{"compound": "thermal ALD of Ru on Ru(10-11) from Ru(acac)3, then NH3", "system": "doses: 10 Pa for 2 s then 100 Pa for 10 s, with 5 s purges, acac: acetylacetonate", "method": "a mean-field microkinetic model on rev-vdW-DF2 (worse than guessing on published processes)", "remark": "this model missed its lab check; the precursor already loosens a ligand as it lands; the model has no sink for the precursor's carbon, so any that stays limits growth; self-limited growth, with solid C favoured", "net Ru growth per cycle at 300 °C [atoms/nm²]": 0.17}